Calculated properties

Compound  Symmetry  System  Theory  Remark  Defect formation energy [eV]
InGa2B2As5  Cm  neutral As vacancy (site 1 of 5), 30-atom cell, from the pure elements  r²SCAN+D4  doubtful: it includes the strain energy of another functional's geometry  0.63
YRuIn3  Pm-3m  neutral Ru-on-In antisite (14-fold site), 30-atom cell, from the pure elements  r²SCAN+SOC  doubtful: it includes the strain energy of another functional's geometry  1.57
Cd₂ZnS₃  Pmn2₁  neutral sulfur interstitial, 24-atom cell, from the pure elements  DFT-PBEsol  -  1.56
Ba₂RhIr₃Sn₄  P-4m2  neutral tin vacancy (site 3 of 3), 30-atom cell, from the pure elements  DFT (LDA)  doubtful: it includes the strain energy of another functional's geometry  3.79
Hf₂TiGe₂  P4/mbm  neutral hafnium vacancy, 30-atom cell, from the pure elements  DFT (r2SCAN)  -  3.26
NbMoO₄  I-4m2  neutral oxygen vacancy (next to 2 Mo and 1 Nb), 30-atom cell, from the pure elements  r²SCAN+rVV10  -  5.48
Cd4Zn3SeTe6  R3m  neutral Te-on-Cd antisite (site 1 of 4), 42-atom cell, from the pure elements  SOGGA  doubtful: it includes the strain energy of another functional's geometry  2.07
Ti₂MoSi₂  P4/mbm  neutral titanium-on-molybdenum antisite, 40-atom cell, from the pure elements  hybrid DFT (HSE06)  doubtful: it includes the strain energy of another functional's geometry  -0.34
La₂YSb₂  P4/mbm  neutral antimony vacancy, 30-atom cell, from the pure elements  PET-MAD-S 1.6 (machine-learned potential)  -  3.76
chalcopyrite Ga₀.₅Al₀.₅As  -  neutral gallium-on-aluminum antisite, 40-atom cell, from the pure elements  r²SCAN+D4  doubtful: it includes the strain energy of another functional's geometry  0.33
HfAs  R3m  neutral arsenic vacancy (site 2 of 2), 28-atom cell, Hf-rich  DFT (r2SCAN)  -  1.35
Si  C2/m  neutral oxygen interstitial, 54-atom cell, from the pure elements  optB88-vdW  doubtful: it includes the strain energy of another functional's geometry  -3.40
Bi2Sb2STe5  Cm  neutral Sb vacancy (site 2 of 2), 30-atom cell, from the pure elements  r²SCAN-L  doubtful: it includes the strain energy of another functional's geometry  1.74
MgPbSSe  P2/m  neutral sulfur vacancy, 32-atom cell, from the pure elements  PET-OMat-S (machine-learned potential)  -  2.36
InPO₄  I4₁/amd  neutral phosphorus vacancy, 36-atom cell, from the pure elements  MACE-MPA-0+D3(BJ) (machine-learned potential)  -  12.02
YIrZn₄  F-43m  neutral yttrium-on-zinc antisite, 24-atom cell, from the pure elements  BLYP  doubtful: it includes the strain energy of another functional's geometry  3.73
TaVO₅  Pmc2₁  neutral vanadium-on-tantalum antisite, 28-atom cell, from the pure elements  DFT (r2SCAN)  doubtful: it includes the strain energy of another functional's geometry  1.74
Ti3Bi  C2  neutral Bi vacancy, 32-atom cell, Ti-rich  hybrid DFT (HSE06)  doubtful: it includes the strain energy of another functional's geometry  2.30
TiSi  Cmmm  neutral silicon vacancy, 32-atom cell, Ti-rich  vdW-DF-cx  doubtful: it includes the strain energy of another functional's geometry  0.97
SrBeSbH  P3m1  neutral strontium vacancy, 72-atom cell, from the pure elements  PET-OMat-S (machine-learned potential)  -  3.29
YRhPt  Imma  neutral Pt-on-Y antisite, 36-atom cell, from the pure elements  hybrid DFT (HSE06)  doubtful: it includes the strain energy of another functional's geometry  1.33
Na₂LiIrCl₆  R3  neutral sodium interstitial, 40-atom cell, from the pure elements  DFT (r2SCAN)  -  -0.91
ordered HfS₀.₂₅Se₀.₂₅Te₁.₅  Pm  neutral hafnium interstitial, 24-atom cell, from the pure elements  r²SCAN+D3(BJ)  -  -1.70
CsAgC₂  P4₂/mmc  neutral oxygen interstitial, 32-atom cell, from the pure elements  r²SCAN+rVV10  -  -1.80